Simulation summary

r2SCAN+D4 predicts that SiC (silicon carbide) (space group #156) (under biaxial strain of -1.5% in the (0001) plane) has a strain energy of 9.498 meV per atom and an average in-plane stress (tensile positive) of -9.450 GPa.